| Crystal | System | Functional | Remark | ΔE$_{elec}$ of TS1 (Ge–O formation, 2 H transfers) vs. separated reactants [kJ/mol] | ΔE$_{el}$(separated reactants → intermediate adduct) [kJ/mol] | Electronic energy of TS2 (Ge-Si bond cleavage and H transfer) relative to the separated reactants [kJ/mol] |
|---|---|---|---|---|---|---|
| neutral aqueous hydrolysis of GeF$_{3}$–SiH$_{3}$ (a cluster mimicking SiGe) at the Ge–Si bond | 3 further explicit waters, in pure water, associative path | ωB97M-V/SMD//B3LYP-D4 | this method missed its lab check | 8.6 | -43.1 | 149.6 |